Calculated properties

Q: What does DFT-r2SCAN give for the (010) surface of GeSi2C2Sn (space group Cm) (6.9 Å film)?
A: The ionization potential is 4.94 eV.

Q: What does DFT-PBE give for a (11-20)-oriented surface of CuPt-ordered GaP0.5As0.5 (space group R3m) (t_film = 4.0 Å)?
A: The ionization potential is 5.40 eV.

Q: What does DFT-r2SCAN give for a (0 1 0)-oriented surface of SnSi5 (space group Imm2) (slab thickness 17.8 Å, H-passivated)?
A: The ionization potential is 4.37 eV.

When HgTe (F-43m) is measured, the ionisation energy is 5.5 eV (photoelectric threshold).
Task: estimate the DFT-PBEsol result for a (10-10)-oriented surface of wurtzite mercury telluride (t_film = 15.9 Å).
Answer: ionization potential 4.86 eV

Q: What does HSE03 give for a (0 1 0)-oriented surface of NbVO5 (space group Cm) (t_film = 3.7 Å)?
A: The ionization potential is 7.74 eV.

Q: What does HSE06@PBE give for a free-standing 2D crystal of WSeTe (space group P-3m1) (number of layers: 3) (remark: doubtful)?
A: The ionization potential is 4.92 eV.

Q: What does DFT-PBEsol give for the (010) surface of ScCu2AlO4 (space group C2/m) (4.5 Å film)?
A: The ionization potential is 4.38 eV.

Q: What does LAK give for a (11-20)-oriented surface of magnesium phosphide (space group P-3m1) (t_film = 8.3 Å)?
A: The ionization potential is 4.59 eV.

Task: estimate the PBE+D3(BJ) result for a sheet of Sn4SeS7 (space group P3m1) (1 layer) (remark: doubtful).
Answer: ionization potential 6.52 eV

Task: estimate the PBE+D3(BJ) result for a free-standing 2D crystal of HfPt2Se6 (space group C2/m) (1 ML).
Answer: ionization potential 5.15 eV

Q: What does DFT-PBEsol give for a film, in (100) orientation, of hafnia (~10 Å thick, outermost O replaced by Se)?
A: The ionization potential is 5.63 eV.

Task: estimate the DFT-PBE result for a (11-20)-oriented surface of PbCdSSe (space group P3m1) (t_film = 4.1 Å).
Answer: ionization potential 5.26 eV

Q: What does revTPSS give for a free-standing 2D crystal of In3GaSe3S (remark: doubtful)?
A: The ionization potential is 6.03 eV.

Q: What does revPBE+D3(BJ) give for a (1 1 0)-oriented surface of SrCaPCl (space group P4/mmm) (t_film = 12.1 Å)?
A: The ionization potential is 3.28 eV.

Task: estimate the HSE06@PBE result for a sheet of Hg2SiO4 (space group Fddd) (2 layers).
Answer: ionization potential 7.99 eV

Q: What does DFT-PBE give for a (1 0 0)-oriented surface of In5P2As2Sb (space group Imm2) (t_film = 8.7 Å)?
A: The ionization potential is 4.94 eV.

Q: What does AM05 give for the (11-20) surface of Si3CGe2 (space group P3m1) (3.6 Å film)?
A: The ionization potential is 4.78 eV.

Task: estimate the r2SCAN+D3(BJ) result for a free-standing 2D crystal of ordered MoS0.25Se1.75 (space group Cm) (1 ML) (remark: doubtful).
Answer: ionization potential 5.53 eV

Q: What does DFT (LDA) give for a (1 1 0)-oriented surface of RbInS2 (space group I-42d) (t_film = 10.4 Å)?
A: The ionization potential is 5.33 eV.

Q: What does LAK give for a (0 0 1)-oriented surface of tetrarooseveltite (bismuth arsenate) (t_film = 8.7 Å)?
A: The ionization potential is 7.62 eV.

Q: What does rev-vdW-DF2 give for a sheet of ScGe2SbS5 (space group P3m1) (1 layer) (remark: doubtful)?
A: The ionization potential is 6.59 eV.

Task: estimate the rev-vdW-DF2 result for a free-standing 2D crystal of lead(II) bromide (space group Cmce) (number of layers: 4).
Answer: ionization potential 7.00 eV

Task: estimate the DFT-PBEsol result for a (1 0 0)-oriented surface of strontium chloride (space group Pnnm) (t_film = 9.9 Å).
Answer: ionization potential 7.48 eV

Task: estimate the revPBE+U result for the (110) surface of gamma-CuBr (space group F-43m) (11.8 Å film) (remark: doubtful: the cells may differ in a second way, such as a distortion that only some of them made, so their differences needn't come from the stated change).
Answer: ionization potential 5.71 eV

Task: estimate the AM05 result for a neutral vacancy on the molybdenum sublattice in a sheet of molybdenum disulphide (36-site supercell).
Answer: ionization potential 5.52 eV

Q: What does HSE06@PBE give for the (11-20) surface of GaAlP2 (space group R3m) (7.8 Å film)?
A: The ionization potential is 6.01 eV.

Task: estimate the DFT-PBEsol result for a free-standing 2D crystal of boron phosphide.
Answer: ionization potential 5.17 eV

Q: What does HSE06@PBE give for a (0 0 1)-oriented surface of K2MgH2F2 (space group I4/mmm) (t_film = 19.9 Å)?
A: The ionization potential is 5.15 eV.

Task: estimate the WC result for a (1 1 0)-oriented surface of indium nitride (space group F-43m) (t_film = 8.9 Å).
Answer: ionization potential 5.24 eV

Q: What does DFT-PBEsol give for a (11-20)-oriented surface of CsRb3IrCuC4 (space group P3m1) (t_film = 5.5 Å)?
A: The ionization potential is 1.17 eV.

Q: What does HSE06@PBE give for a (11-20)-oriented surface of LaAgO2 (space group R-3m) (t_film = 5.7 Å)?
A: The ionization potential is 4.89 eV.

Q: What does HSE06@PBE give for a film, in (10-10) orientation, of gallium arsenide (~10 Å thick, outermost As replaced by Sb) (remark: doubtful: the step to a band edge, which was taken from another method's bands, may not hold here)?
A: The ionization potential is 4.37 eV.